r2SCAN run on Ag₂W₂O₇ (P1̄), self-trapped hole polaron finished: trapping energy = 0.21 eV, level above valence band = 0.57 eV, distortion energy = 0.36 eV, hopping barrier = 0.03 eV
r2SCAN run on Cu2MoO4 (Fddd), self-trapped hole (remark: no self-trapped carrier was found) finished: trapping energy = 0.00 eV
r2SCAN run on Sr₃(BO₃)P (P6₃/mmc), electron trapped by its own lattice distortion (remark: no self-trapped carrier was found) finished: trapping energy = 0.00 eV
r2SCAN run on Al₂GeO₄F₂ (Pnma), electron trapped by its own lattice distortion finished: trapping energy = 0.31 eV, level below conduction band = 2.12 eV, distortion energy = 1.81 eV, hopping barrier = 0.31 eV
r2SCAN run on Sr₂NdTaO₆ (P2₁/c), self-trapped hole polaron finished: trapping energy = 0.74 eV, level above valence band = 2.02 eV, distortion energy = 1.28 eV
r2SCAN run on LiCa₂C₃H (P4/mbm), electron trapped by its own lattice distortion (remark: no self-trapped carrier was found) finished: trapping energy = 0.00 eV
r2SCAN run on KCu₄AsS₄ (P2₁), electron trapped by its own lattice distortion (remark: no self-trapped carrier was found) finished: trapping energy = 0.00 eV
r2SCAN run on UO₂Cl₂ (Pnma), electron trapped by its own lattice distortion finished: trapping energy = 0.50 eV, level below conduction band = 1.07 eV, distortion energy = 0.57 eV, hopping barrier = 0.12 eV
r2SCAN run on AgNb(PO₄)₂ (C2/m), self-trapped hole polaron finished: trapping energy = 0.60 eV, level above valence band = 1.27 eV, distortion energy = 0.67 eV, hopping barrier = 0.14 eV
r2SCAN run on Ba(NO₃)Cl (Pnma), electron trapped by its own lattice distortion finished: trapping energy = 1.30 eV, level below conduction band = 3.06 eV, distortion energy = 1.76 eV, hopping barrier = 0.54 eV
r2SCAN run on MgZrIrIn (F4̄3m), electron trapped by its own lattice distortion (remark: no self-trapped carrier was found) finished: trapping energy = 0.00 eV
r2SCAN run on Sr₂Ca(BO₃)₂ (R3̄m), self-trapped hole polaron (remark: The perfect crystal gains by a distortion that a defect or a carrier set off in another calculation, so it is probably unstable at 0 K, and these numbers are for the undistorted form) finished: trapping energy = 0.46 eV, level above valence band = 1.73 eV, distortion energy = 1.27 eV
r2SCAN run on Sr₂CaO₃ (P3̄m1), self-trapped hole polaron finished: trapping energy = 0.35 eV, level above valence band = 1.14 eV, distortion energy = 0.79 eV, hopping barrier = 0.08 eV
r2SCAN run on BaZrN2 (P4/nmm), self-trapped electron (remark: no self-trapped carrier was found) finished: trapping energy = 0.00 eV
r²SCAN+rVV10 run on Cd₃Te₂Se (Cc), electron trapped by its own lattice distortion (remark: no self-trapped carrier was found) finished: trapping energy = 0.00 eV
r2SCAN run on Zn3P2S8 (P-4n2), self-trapped electron finished: trapping energy = 0.42 eV, level below conduction band = 1.70 eV, distortion energy = 1.28 eV, hopping barrier = 0.41 eV